Relaxed structures from a DFT study of Ni(CH2CHCH2)Cp adsorbed on Ni/Si-terminated NiSi(010) (axes b < a < c)

They can include metastable forms and reference structures, such as a clean host or a free molecule. Learned potentials proposed many of the starting structures, and made any amorphous part.

A slab (C8H10Ni41Si40), relaxed in rev-vdW-DF2 with the first 32 atoms held:
99
Lattice="11.2008 0 0 -5.6004 10.3126 0 0 0 25" pbc="T T F"
Ni 1.742 0.04 6
Ni 7.342 0.04 6
Si -0.473 0.931 6
Si 5.128 0.931 6
Ni 1.058 2.618 6
Ni 6.659 2.618 6
Si 3.273 3.509 6
Si 8.873 3.509 6
Ni 1.742 5.196 6
Ni 7.343 5.196 6
Si -0.473 6.087 6
Si 5.128 6.087 6
Ni 1.058 7.774 6
Ni 6.659 7.774 6
Si -2.328 8.666 6
Si 3.273 8.666 6
Si 2.328 1.647 7.682
Si 7.928 1.647 7.682
Ni -1.058 2.538 7.682
Ni 4.542 2.538 7.682
Si 0.473 4.225 7.682
Si 6.073 4.225 7.682
Ni -1.742 5.117 7.682
Ni 3.858 5.117 7.682
Si -3.273 6.803 7.682
Si 2.328 6.803 7.682
Ni -1.058 7.695 7.682
Ni 4.542 7.695 7.682
Si 0.473 9.382 7.682
Si 6.073 9.382 7.682
Ni -1.742 10.273 7.682
Ni 3.858 10.273 7.682
Ni 1.772 0.055 9.342
Si -0.422 0.942 9.3
Ni 6.625 2.621 9.333
Si 8.813 3.524 9.298
Si -0.449 6.108 9.329
Ni 1.042 7.792 9.348
Si 3.211 8.687 9.299
Ni 7.298 0.073 9.381
Si 5.083 0.932 9.401
Ni 1.099 2.628 9.392
Si 3.299 3.483 9.37
Ni 1.774 5.185 9.35
Ni 7.331 5.208 9.375
Si 5.142 6.06 9.36
Ni 6.672 7.796 9.385
Si -2.303 8.695 9.37
Ni 9.441 0.013 10.899
Ni -1.067 2.577 10.882
Ni 4.526 7.731 10.892
Si 7.922 1.74 11.047
Si 0.461 4.242 10.998
Ni -1.714 5.128 10.962
Si -3.212 6.82 11.01
Si 2.385 6.778 10.993
Si 6.005 9.479 10.987
Si 2.322 1.572 11.114
Ni 4.511 2.495 11.129
Si 6.066 4.13 11.065
Ni 3.879 5.052 11.066
Ni -1.072 7.701 11.079
Si 0.488 9.339 11.06
Ni -1.717 10.246 11.178
Ni 6.604 7.847 12.386
Ni 7.466 0.06 12.495
Ni 1.041 2.672 12.541
Ni 1.744 5.213 12.527
Ni 7.359 5.245 12.48
Si 5.199 6.158 12.527
Ni 1.134 7.761 12.54
Si 5.381 0.892 12.645
Si 10.614 1.032 12.613
Si 8.918 3.536 12.64
Si -0.361 6.041 12.637
Si 3.269 8.603 12.621
Ni 1.532 0.081 12.704
Ni 6.74 2.689 12.805
Si 3.242 3.528 12.82
Si -2.465 8.622 12.754
Ni 3.511 0.757 13.863
C 5.693 3.603 14.537
H -4.605 9.497 14.495
C 4.196 3.563 14.601
H 6.243 4.538 14.63
C -2.03 8.426 14.638
H -0.944 8.357 14.799
C 6.209 2.339 14.852
H -2.486 7.49 15.015
C -3.86 10.167 14.966
H 3.749 4.423 15.121
C 5.08 1.461 15.223
H 7.227 2.126 15.182
C 3.888 2.227 15.205
C -2.597 9.653 15.288
H 1.307 0.651 15.573
H 5.262 0.557 15.801
H 3.018 2.087 15.849
H -2.113 10.02 16.199
